DFT results

When tetragonal Sr$_2$PbZrO$_6$ [P4/mmm, #123] is calculated with GGA-PBEsol, the crystallographic density D$_x$ is 6.489 g/cm³, the nearest-neighbor distance averaged over all atoms is 2.246 Å, the a is 4.185 Å, the unit-cell parameter c is 8.322 Å and the mean distance d$_{avg}$ of the 6 nearest atoms from the Pb site is 2.102 Å. We ran GGA-PBEsol on tetragonal Nb$_2$S$_5$ [I4/mmm, #139] and found that its crystallographic density D$_x$ is 2.439 g/cm³, its nearest-neighbor distance averaged over all atoms is 2.314 Å, its a is 6.428 Å, its unit-cell parameter c is 11.40 Å and its mean distance d$_{avg}$ of the 2 nearest atoms from the S site is 2.331 Å. When PdInSi [I4mm] is calculated with GGA-PBEsol, the crystallographic density D$_x$ is 7.891 g/cm³, the nearest-neighbor distance averaged over all atoms is 2.681 Å, the a is 3.098 Å, the unit-cell parameter c is 10.94 Å and the mean distance d$_{avg}$ of the 4 nearest atoms from the Pd site is 2.527 Å. When orthorhombic BiCu$_2$Sn [Pmmn, #59] is calculated with GGA-PBEsol, the crystallographic density D$_x$ is 9.209 g/cm³, the nearest-neighbor distance averaged over all atoms is 2.626 Å, the a is 4.096 Å, the unit-cell edge length b is 6.643 Å, the unit-cell parameter c is 6.027 Å and the mean distance d$_{avg}$ of the 12 nearest atoms from the Bi site is 3.217 Å.